DFT results

MgCu3S2Te2 (space group C2) / SevenNet-0 (machine-learned potential) / isotropic shear modulus μ (Hill approximation): 13.18 GPa / polycrystalline Young's modulus (Hill): 36.52 GPa / highest zone-center phonon frequency of the computed cell: 328.5 cm^-1 / isotropic Poisson ratio (VRH): 0.386 / polycrystalline longitudinal sound velocity: 3.771 km s⁻¹ / transverse acoustic velocity vT in polycrystalline form: 1.625 km s⁻¹
Fe3Co4Ge2 (space group P-3m1) / PET-OMat-S (machine-learned potential) / isotropic shear modulus μ (Hill approximation): 73.86 GPa / polycrystalline Young's modulus (Hill): 193.5 GPa / second-order elastic constant C11: 303.6 GPa / second-order elastic constant C12: 122.8 GPa / second-order elastic constant C13: 91.60 GPa / second-order elastic constant C33: 307.5 GPa
Y-Ag-Al compound Y3Ag2Al (space group P-3m1, No. 164) / PET-OMat-S (machine-learned potential) / isotropic shear modulus μ (Hill approximation): 26.83 GPa / polycrystalline Young's modulus (Hill): 70.54 GPa / second-order elastic constant C11: 103.5 GPa / second-order elastic constant C12: 48.34 GPa / second-order elastic constant C13: 38.82 GPa / second-order elastic constant C33: 111.3 GPa
MgAgCl3 (magnesium silver chloride) (space group P-31m, No. 162) / GGA-PBEsol / isotropic shear modulus μ (Hill approximation): 6.35 GPa / polycrystalline Young's modulus (Hill): 17.61 GPa / second-order elastic constant C11: 61.51 GPa / second-order elastic constant C12: 31.84 GPa / second-order elastic constant C13: 11.81 GPa
Cu2ZnBr4 (copper zinc bromide) (space group P-42m, No. 111) / PET-OMat-S+D3(BJ) (machine-learned potential) / isotropic shear modulus μ (Hill approximation): 11.43 GPa / polycrystalline Young's modulus (Hill): 30.54 GPa / second-order elastic constant C11: 39.70 GPa / second-order elastic constant C12: 25.23 GPa / second-order elastic constant C13: 27.93 GPa / second-order elastic constant C33: 38.50 GPa
CdZn2HgSe4 (cadmium zinc mercury selenide) (space group I-4, No. 82) / Stillinger-Weber (force field) / isotropic shear modulus μ (Hill approximation): 26.23 GPa / polycrystalline Young's modulus (Hill): 68.57 GPa / highest zone-center phonon frequency of the computed cell: 315.6 cm^-1 / ΔE_mix vs. I-42m CdHg3Se4 and I-42m CdZn3Se4: 4.004 meV atom⁻¹ / isotropic Poisson ratio (VRH): 0.307 / polycrystalline longitudinal sound velocity: 3.884 km s⁻¹
Na3H2I (space group Immm, No. 71) / MACE-MPA-0 (machine-learned potential) / isotropic shear modulus μ (Hill approximation): 10.37 GPa / polycrystalline Young's modulus (Hill): 24.96 GPa / isotropic Poisson ratio (VRH): 0.203 / polycrystalline longitudinal sound velocity: 3.232 km s⁻¹ / transverse acoustic velocity vT in polycrystalline form: 1.973 km s⁻¹ / Debye temperature (elastic): 236.8 K
Rb2CsI3Br6 (space group C2/m, No. 12) / PET-OMat-S (machine-learned potential) / isotropic shear modulus μ (Hill approximation): 2.73 GPa / polycrystalline Young's modulus (Hill): 7.34 GPa / highest zone-center phonon frequency of the computed cell: 169.6 cm^-1 / ΔE_mix vs. R-3m CsIBr2 and R-3m RbIBr2: 0.446 meV atom⁻¹ / isotropic Poisson ratio (VRH): 0.346 / polycrystalline longitudinal sound velocity: 1.742 km s⁻¹
Cd4Au4InSn3 (space group P-43m) / PET-OMat-S (machine-learned potential) / isotropic shear modulus μ (Hill approximation): 11.18 GPa / polycrystalline Young's modulus (Hill): 31.67 GPa / highest zone-center phonon frequency of the computed cell: 138.3 cm^-1 / ΔE_mix vs. F-43m CdAuSn and F-43m CdAuIn: -0.119 meV atom⁻¹ / isotropic Poisson ratio (VRH): 0.417 / polycrystalline longitudinal sound velocity: 2.828 km s⁻¹
Ga2Cs2As2O (space group C2/m, No. 12) / r²SCAN / isotropic shear modulus μ (Hill approximation): 20.69 GPa / polycrystalline Young's modulus (Hill): 50.81 GPa / isotropic Poisson ratio (VRH): 0.228 / polycrystalline longitudinal sound velocity: 3.409 km s⁻¹ / transverse acoustic velocity vT in polycrystalline form: 2.024 km s⁻¹ / Debye temperature (elastic): 222.9 K
La-Ga compound La9Ga4 (space group I4/m, No. 87) / SevenNet-l3i5 (machine-learned potential) / isotropic shear modulus μ (Hill approximation): 7.73 GPa / polycrystalline Young's modulus (Hill): 21.29 GPa / second-order elastic constant C11: 37.33 GPa / second-order elastic constant C12: 28.55 GPa / second-order elastic constant C13: 21.64 GPa / second-order elastic constant C33: 40.83 GPa
Ba6MoWO12 (barium molybdenum tungsten oxide) (space group R-3, No. 148) / PET-MAD-S 1.6+D3(BJ) (machine-learned potential) / isotropic shear modulus μ (Hill approximation): 24.30 GPa / polycrystalline Young's modulus (Hill): 67.08 GPa / second-order elastic constant C11: 132.8 GPa / second-order elastic constant C12: 70.53 GPa / second-order elastic constant C13: 75.77 GPa / second-order elastic constant C33: 129.9 GPa
Zn3Hg2Se2Te3 (space group R3m, No. 160) / Stillinger-Weber (force field) / isotropic shear modulus μ (Hill approximation): 20.53 GPa / polycrystalline Young's modulus (Hill): 54.54 GPa / second-order elastic constant C11: 79.53 GPa / second-order elastic constant C12: 38.59 GPa / second-order elastic constant C13: 37.79 GPa / second-order elastic constant C33: 89.45 GPa
ZnMg3Si4N8 (space group P1, No. 1) / SevenNet-0 (machine-learned potential) / isotropic shear modulus μ (Hill approximation): 96.64 GPa / polycrystalline Young's modulus (Hill): 245.8 GPa / isotropic Poisson ratio (VRH): 0.272
GaAlGe2O7 (space group Cc, No. 9) / SevenNet-l3i5 (machine-learned potential) / isotropic shear modulus μ (Hill approximation): 53.68 GPa / polycrystalline Young's modulus (Hill): 136.6 GPa / highest zone-center phonon frequency of the computed cell: 921.7 cm^-1 / ΔE_mix vs. C2/c Al2Ge2O7 and C2/c Ga2Ge2O7: 1.171 meV atom⁻¹ / isotropic Poisson ratio (VRH): 0.272 / polycrystalline longitudinal sound velocity: 6.270 km s⁻¹
RbAgGaF6 (rubidium silver gallium fluoride) (space group C2, No. 5) / SevenNet-0 (machine-learned potential) (remark: doubtful) / isotropic shear modulus μ (Hill approximation): 8.57 GPa / polycrystalline Young's modulus (Hill): 23.16 GPa / second-order elastic constant C11: 52.25 GPa / second-order elastic constant C12: 36.74 GPa / second-order elastic constant C13: 12.58 GPa / second-order elastic constant C33: 28.83 GPa